First-principles data

At the SevenNet-l3i5 (machine-learned potential) level, a neutral W vacancy in Re2W (P-3m1, trigonal) (supercell size: 24 atoms, chemical potential limit: W-rich) shows a formation energy of 2.5 eV.

In experiments on MgO3Si (enstatite, Pbca), the static permittivity is 8.23 (natural mineral). According to PBE, MgO3Si (C2/m, monoclinic) has a static dielectric constant of 14.

According to PET-OMAD-S (machine-learned potential), a neutral Si-on-Ge antisite defect (3-fold site) in C2Ge2Si3Sn (P3m1, trigonal) (32-atom host supercell, chemical potentials taken from the elemental phases) has a formation energy of -0.1 eV.

At the HSE06@PBE level, a neutral Ge-on-C antisite defect (next to 1 Ge and 3 Si) in ordered Ge0.5Si0.5C (R3m, rhombohedral) (periodic cell with 28 atoms) shows a calculated widest gap near the Fermi level of 2.054 eV and a calculated gap between filled and empty levels of 2.054 eV.

At the PBE0 level, N on the O site (site 1 of 2) in HfO8Si2Zr (I-4, tetragonal) (1 of 16 replaced) shows a calculated gap between filled and empty levels of 3.704 eV, a net spin moment of the cell of 1 μB and a largest spin moment on one atom of 0.550 μB.

At the PBE level, CuNiPtZn (Pmm2, orthorhombic) shows a density of states within about 0.2 eV of the Fermi level of 0.621 states/eV per atom and a mean Fermi velocity of 4.025 10⁵ m/s.

According to PBE, a (11-20) film of InBP2 (about 7 Å thick (on the ordered crystal's own axes), with Sb for the outermost P) has an electron affinity of 4.2 eV.

According to vdW-DF-cx, C on the N site (site 3 of 5) in Al2B2GaN5 (R3m, rhombohedral) (with 6.67% carbon) (remark: doubtful) has a calculated widest gap near the Fermi level of 2.384 eV.

At the SevenNet-0 (machine-learned potential) level, a neutral N vacancy in CN2Zr3 (P-3m1, trigonal) (24-atom host supercell, chemical potentials taken from the elemental phases) shows a formation energy of 3.3 eV.

At the PBEsol level, the (010) surface of TiHf2NbC4 (C2/m) (6.4 Å film) shows a calculated band gap of 0.0 eV.

According to r2SCAN+rVV10, the (100) surface of epsilon-Ag3Sn (Pmmn) (12.2 Å film) has a density of states within about 0.2 eV of the Fermi level of 0.281 states/eV per atom.

According to HSEsol, ScAlSe3 (P3m1) has a calculated band gap of 2.1 eV.